formula  symmetry  theory  remark  result
Al3PSb2  No. 156  r²SCAN  -  softest optical mode frequency at q = 0 (negative if unstable) 50.87 1/cm; mean phonon thermal conductivity κph at a temperature of 300 K 28.87 W/m·K; in-plane (⊥ c) lattice thermal conductivity at room temperature 30.55 W/m·K; κL,c(300 K) 25.50 W/m·K; isotropic average of the lattice thermal conductivity tensor at room temperature in the absence of isotopic disorder 29.41 W/m·K
MgRuGa  No. 47  SG4  without LO-TO splitting  highest phonon wavenumber at q = 0 (without LO–TO splitting) 323 1/cm